Calculated properties

compound; symmetry; theory; result
Ta4GaSiC2; P-6m2; r2SCAN; "electron occupation of the 5d subshell per tantalum atom 4.0; mean energy of the filled tantalum 5d states measured from the Fermi level -3.69 eV; electron occupation of the 4s subshell per gallium atom 1.1; mean energy of the filled gallium 4s states measured from the Fermi level -6.83 eV; electron occupation of the 4p subshell per gallium atom 2.2; mean energy of the filled gallium 4p states measured from the Fermi level -3.36 eV"
La2Si3Zn5; P4mm, no. 99; r2SCAN; "electron occupation of the 5d subshell per lanthanum atom 2.6; mean energy of the filled lanthanum 5d states measured from the Fermi level -3.03 eV; electron occupation of the 4f subshell per lanthanum atom 0.2; mean energy of the filled lanthanum 4f states measured from the Fermi level -2.00 eV; electron occupation of the 3d subshell per zinc atom 9.9; mean energy of the filled zinc 3d states measured from the Fermi level -8.03 eV"
AsO3Rb3S; P21/m, no. 11; r2SCAN; "electron occupation of the 4p subshell per rubidium atom 6.0; occupied Rb 4p band centre relative to the VBM -9.50 eV; electron occupation of the 4s subshell per arsenic atom 0.6; occupied As 4s band centre relative to the VBM -8.08 eV; electron occupation of the 4p subshell per arsenic atom 1.6; occupied As 4p band centre relative to the VBM -4.64 eV"
Ga3Sn5; P4/mmm, no. 123; r2SCAN; "electron occupation of the 5p subshell per tin atom 2.2; mean energy of the filled tin 5p states measured from the Fermi level -3.50 eV"
C11H9F2N3O; P-1, no. 2; r²SCAN+rVV10; "electron occupation of the 2p subshell per nitrogen atom 3.5; occupied N 2p band centre relative to the VBM -3.73 eV; electron occupation of the 2p subshell per fluorine atom 5.3; occupied F 2p band centre relative to the VBM -5.71 eV"
AlCa2Cu7; P-4m2, no. 115; r2SCAN; "electron occupation of the 3d subshell per copper atom 9.8; mean energy of the filled copper 3d states measured from the Fermi level -3.08 eV; electron occupation of the 3p subshell per aluminum atom 2.8; mean energy of the filled aluminum 3p states measured from the Fermi level -3.01 eV"
Cl5HgNaTl2; Cmc21, no. 36; r²SCAN+rVV10; "electron occupation of the 6s subshell per thallium atom 1.9; occupied Tl 6s band centre relative to the VBM -3.15 eV; electron occupation of the 6p subshell per thallium atom 0.8; electron occupation of the 5d subshell per mercury atom 10; occupied Hg 5d band centre relative to the VBM -5.82 eV; electron occupation of the 3p subshell per chlorine atom 5.5"
TiZr3; Imm2, no. 44; r2SCAN; "electron occupation of the 4d subshell per zirconium atom 3.1; mean energy of the filled zirconium 4d states measured from the Fermi level -1.59 eV; electron occupation of the 3d subshell per titanium atom 2.8; mean energy of the filled titanium 3d states measured from the Fermi level -1.23 eV"
CaIn3Sc2; P4/mmm, no. 123; r2SCAN; "electron occupation of the 3d subshell per scandium atom 1.9; mean energy of the filled scandium 3d states measured from the Fermi level -1.71 eV; electron occupation of the 5s subshell per indium atom 1.3; mean energy of the filled indium 5s states measured from the Fermi level -5.84 eV; electron occupation of the 5p subshell per indium atom 2.5; mean energy of the filled indium 5p states measured from the Fermi level -2.38 eV"
HfIr4ScSi2; Amm2, no. 38; r2SCAN; "electron occupation of the 3p subshell per silicon atom 2.8; mean energy of the filled silicon 3p states measured from the Fermi level -4.86 eV"
Al11Sc9Zr4; Cmmm, no. 65; r2SCAN; "electron occupation of the 3d subshell per scandium atom 1.9; mean energy of the filled scandium 3d states measured from the Fermi level -1.58 eV; electron occupation of the 4d subshell per zirconium atom 3.3; mean energy of the filled zirconium 4d states measured from the Fermi level -1.56 eV; electron occupation of the 3p subshell per aluminum atom 2.4; mean energy of the filled aluminum 3p states measured from the Fermi level -2.52 eV"
Ca2Pt6Ge; C2/m; r2SCAN; "electron occupation of the 5d subshell per platinum atom 9.1; mean energy of the filled platinum 5d states measured from the Fermi level -3.17 eV; electron occupation of the 4s subshell per germanium atom 1.4; mean energy of the filled germanium 4s states measured from the Fermi level -9.88 eV; electron occupation of the 4p subshell per germanium atom 2.9; mean energy of the filled germanium 4p states measured from the Fermi level -4.57 eV"
CoGa3Y4; Pmm2, no. 25; r2SCAN; "electron occupation of the 4d subshell per yttrium atom 2.0; mean energy of the filled yttrium 4d states measured from the Fermi level -1.56 eV; electron occupation of the 3d subshell per cobalt atom 7.8; mean energy of the filled cobalt 3d states measured from the Fermi level -2.03 eV; electron occupation of the 4s subshell per gallium atom 1.1; mean energy of the filled gallium 4s states measured from the Fermi level -6.31 eV"
FrAuI3; I4/mmm; r²SCAN+rVV10; "electron occupation of the 5d subshell per gold atom 9.5; occupied Au 5d band centre relative to the VBM -3.61 eV; electron occupation of the 5p subshell per iodine atom 5.4; occupied I 5p band centre relative to the VBM -1.78 eV"
Ca2CdN2; I4/mmm; r2SCAN; "electron occupation of the 4d subshell per cadmium atom 9.9; occupied Cd 4d band centre relative to the VBM -8.96 eV; electron occupation of the 2p subshell per nitrogen atom 4.7; occupied N 2p band centre relative to the VBM -1.66 eV"
Pd2Y4Zn; R-3m, no. 166; r2SCAN; "electron occupation of the 4d subshell per yttrium atom 2.1; mean energy of the filled yttrium 4d states measured from the Fermi level -1.91 eV; electron occupation of the 4d subshell per palladium atom 9.2; mean energy of the filled palladium 4d states measured from the Fermi level -3.58 eV; electron occupation of the 3d subshell per zinc atom 9.9; mean energy of the filled zinc 3d states measured from the Fermi level -7.32 eV"
CsHI6; P-1, no. 2; r²SCAN+rVV10; "electron occupation of the 5p subshell per cesium atom 6.0; occupied Cs 5p band centre relative to the VBM -7.60 eV; electron occupation of the 1s subshell per hydrogen atom 0.7; occupied H 1s band centre relative to the VBM -4.95 eV; electron occupation of the 5p subshell per iodine atom 5.1; occupied I 5p band centre relative to the VBM -1.69 eV"
EuFe2As2; I4/mmm; r2SCAN; "electron occupation of the 5d subshell per europium atom 1.6; electron occupation of the 4f subshell per europium atom 6.9; mean energy of the filled europium 4f states measured from the Fermi level -0.34 eV; electron occupation of the 3d subshell per iron atom 6.7; mean energy of the filled iron 3d states measured from the Fermi level -2.97 eV; electron occupation of the 4s subshell per arsenic atom 1.6"
La2PtAu; P21/m; r2SCAN; "electron occupation of the 5d subshell per gold atom 9.5; mean energy of the filled gold 5d states measured from the Fermi level -5.17 eV"
GaHfIrMg; F-43m, no. 216; r2SCAN; "electron occupation of the 5d subshell per hafnium atom 3.4; mean energy of the filled hafnium 5d states measured from the Fermi level -2.70 eV; electron occupation of the 5d subshell per iridium atom 8.1; mean energy of the filled iridium 5d states measured from the Fermi level -2.88 eV; electron occupation of the 4s subshell per gallium atom 1.3; mean energy of the filled gallium 4s states measured from the Fermi level -7.16 eV"
Al4CuRhSr2; Amm2, no. 38; r2SCAN; "electron occupation of the 4d subshell per rhodium atom 8.7; mean energy of the filled rhodium 4d states measured from the Fermi level -2.69 eV; electron occupation of the 3d subshell per copper atom 9.7; mean energy of the filled copper 3d states measured from the Fermi level -3.67 eV; electron occupation of the 3p subshell per aluminum atom 2.5; mean energy of the filled aluminum 3p states measured from the Fermi level -2.63 eV"
Br6Li2Mn; P-31m, no. 162; r²SCAN+U+rVV10; "electron occupation of the 3d subshell per manganese atom 5.2; occupied Mn 3d band centre relative to the VBM -4.01 eV; electron occupation of the 4p subshell per bromine atom 5.4; occupied Br 4p band centre relative to the VBM -1.65 eV"
Au3Ba2Ge4Zn; P-4m2, no. 115; r2SCAN; "electron occupation of the 4s subshell per germanium atom 1.7; mean energy of the filled germanium 4s states measured from the Fermi level -8.27 eV; electron occupation of the 4p subshell per germanium atom 3.3; mean energy of the filled germanium 4p states measured from the Fermi level -2.85 eV"
C8H10N2OS; P-1, no. 2; r²SCAN+rVV10; "electron occupation of the 2p subshell per carbon atom 2.7; occupied C 2p band centre relative to the VBM -5.31 eV; electron occupation of the 1s subshell per hydrogen atom 0.6; occupied H 1s band centre relative to the VBM -6.43 eV; electron occupation of the 2p subshell per oxygen atom 4.2; occupied O 2p band centre relative to the VBM -4.89 eV"
CrIn2O8Sb; Cmmm, no. 65; r²SCAN+U; "electron occupation of the 5s subshell per antimony atom 0.7; occupied Sb 5s band centre relative to the VBM -8.03 eV; electron occupation of the 5p subshell per antimony atom 1.0; occupied Sb 5p band centre relative to the VBM -4.64 eV; electron occupation of the 2p subshell per oxygen atom 4.9; occupied O 2p band centre relative to the VBM -2.57 eV"
AlCu5Si2; Pbam, no. 55; r2SCAN; "electron occupation of the 3d subshell per copper atom 9.7; mean energy of the filled copper 3d states measured from the Fermi level -3.97 eV; electron occupation of the 3p subshell per aluminum atom 2.5; mean energy of the filled aluminum 3p states measured from the Fermi level -5.38 eV; electron occupation of the 3p subshell per silicon atom 3.3; mean energy of the filled silicon 3p states measured from the Fermi level -4.56 eV"
Cu4GdTl; F-43m, no. 216; r2SCAN; "electron occupation of the 6s subshell per thallium atom 1.3; mean energy of the filled thallium 6s states measured from the Fermi level -7.39 eV; electron occupation of the 6p subshell per thallium atom 2.8; mean energy of the filled thallium 6p states measured from the Fermi level -2.84 eV"
AlGa; I41/amd, no. 141; r2SCAN; "electron occupation of the 4s subshell per gallium atom 1.2; mean energy of the filled gallium 4s states measured from the Fermi level -5.62 eV; electron occupation of the 4p subshell per gallium atom 2.0; mean energy of the filled gallium 4p states measured from the Fermi level -4.50 eV; electron occupation of the 3p subshell per aluminum atom 1.9; mean energy of the filled aluminum 3p states measured from the Fermi level -4.86 eV"
CuPdSbSe3; P212121; r2SCAN; "electron occupation of the 5p subshell per antimony atom 2.6; electron occupation of the 4p subshell per selenium atom 4.5; occupied Se 4p band centre relative to the VBM -3.44 eV"
AgCrSe4Zr; Imma, no. 74; r2SCAN; "electron occupation of the 4d subshell per silver atom 9.8; occupied Ag 4d band centre relative to the VBM -3.67 eV; electron occupation of the 3d subshell per chromium atom 4.7; occupied Cr 3d band centre relative to the VBM -2.33 eV; electron occupation of the 4d subshell per zirconium atom 2.6; electron occupation of the 4p subshell per selenium atom 4.7"
Cs2F6TlY; Fm-3m, no. 225; r2SCAN; "electron occupation of the 5p subshell per cesium atom 5.9; occupied Cs 5p band centre relative to the VBM -6.88 eV; electron occupation of the 6s subshell per thallium atom 1.8; occupied Tl 6s band centre relative to the VBM -1.95 eV; electron occupation of the 6p subshell per thallium atom 0.5; occupied Tl 6p band centre relative to the VBM -3.69 eV"
Hf2InP; R-3m, no. 166; r2SCAN; "electron occupation of the 3p subshell per phosphorus atom 3.6; mean energy of the filled phosphorus 3p states measured from the Fermi level -4.75 eV"